DFT results

SF₆ on a (2×1)-O overlayer at threefold hollows on W(110), θ_O = 1/2 ML, molecular adsorption, coverage 0.88 nm⁻²
functional: rev-vdW-DF2
remark: not checked against measurements; at best metastable, as a reacted form is lower in r2SCAN+rVV10
electronic adsorption energy ΔE_ads, exothermic negative: -0.22 eV

CF₂ adsorbed on the clean Pd(111) surface, molecular adsorption, coverage 0.95 nm⁻²
functional: rev-vdW-DF2
remark: the same calculation in r2SCAN+rVV10 missed its lab check
electronic adsorption energy ΔE_ads, exothermic negative: -2.56 eV

HfCp2Cl2 adsorbed on amorphous Si3N4 with 4.3 NH2 and 4.3 NH per nm², molecular adsorption, coverage 0.86 nm⁻²
functional: HSE06-D3//r2SCAN+rVV10
remark: not checked against measurements; one small patch, and a learned potential made the glass; the surface is metastable, as it has a lower form
electronic adsorption energy ΔE_ads, exothermic negative: -1.11 eV

MoCl₃ adsorbed on the Si-terminated Mo₅Si₃(110) surface
functional: r2SCAN+rVV10//rev-vdW-DF2
remark: the same calculation in rev-vdW-DF2 missed its lab check
adsorbate binding energy (negative = attractive): -4.78 eV
formation energy, ΔE_form, using solid Mo, HCl gas and H₂ gas as references: -4.09 eV